At the r2SCAN+SOC level, a Sr atom occupying a Ca lattice site (Sr(Ca)) in Ba2CaMg3 (#123) (1 in 4) shows a substitution energy E_sub of 0.04 eV.

At the SevenNet-l3i5 (machine-learned potential) level, Ti6CoNi2Pd3 (#65) (remark: doubtful: it relaxed to a cell whose proportions differ from the given one's by over 8%) shows a highest Γ-point phonon frequency of the simulation cell of 236.0 cm⁻¹.